DFT results

DFT (PBEsol) run on InNb3N (Cmcm) finished: lowest ω_opt(Γ) (< 0 if imaginary) = 95.78 1/cm